DFT results

[PBEsol ΔSCF on r2SCAN+rVV10 geometries] bare Mo(110), Mo atom (bonded to 6 F) of intact adsorbed MoF6, coverage 0.89 per nm² (remark: its lab check passed, but had no case like this; at best metastable, as a reacted form is lower; about the mean of a spin-split line; less sure for a transition metal in a compound): core-level Mo 3d5/2 binding energy (from the Fermi level, calibrated to one measured line) = 229.94 eV, core-level Mo 3d5/2 binding-energy shift (relative to the substrate's own line) = 2.05 eV
[PBEsol ΔSCF on r2SCAN+rVV10 geometries] OH-terminated α-cristobalite SiO2(101) bearing 4.9 single Si–OH groups per square nanometer, Mo atom (in Cl3HMo; bonded to H and 3 Cl, and to O of the surface) of the adsorbed product of the step O-MoCl4* + AlHMe2 → O-MoHCl3* + AlMe2Cl (earlier: MoCl5 binds at O-H and loses Cl as HCl), adsorption density 0.61 nm⁻² (remark: its lab check passed, but had no case like this; its calibration, in a metal, may not carry over; the product may have lower forms; less sure, as electrons probably drifted into a level that the hole pulls down; about the mean of a spin-split line; functionals disagree widely; less sure for a transition metal in a compound): core-level Mo 3d5/2 binding energy (from the vacuum level of the adsorbate-free surface, calibrated to one measured line) = 237.44 eV
[HSE06 ΔSCF on r2SCAN+rVV10 geometries] a-HfO2 with OH coverage of 6.7 nm⁻², Mo atom (bonded to O and 4 Cl, and to O of the surface) of intact adsorbed MoOCl4, adsorption density 0.84 nm⁻² (remark: its lab check passed, but had no case like this; one small patch, and a learned potential made the glass; its calibration, in a metal, may not carry over; at best metastable, as a reacted form is lower; a bond of the surface opens; less sure, as electrons probably drifted into a level that the hole pulls down; functionals disagree widely; less sure for a transition metal in a compound): core-level Mo 3d5/2 binding energy (from the vacuum level of the adsorbate-free surface, calibrated to one measured line) = 238.25 eV